DFT results

DFT-PBEsol predicts that randomly distributed substitutional Ru on Cu sites in Al₂Cu (space group I4/mcm, no. 140) (36% of Cu sites, equivalent to 11.9 per 100 total lattice sites) has a closest Ru···Ru contact of 2.47 Å, a d_min(Ru–Cu) of 2.44 Å, a d_min(Ru–Al) of 2.46 Å, a closest Cu···Cu contact of 2.29 Å, a d_min(Cu–Al) of 2.47 Å and a closest Al···Al contact of 2.68 Å.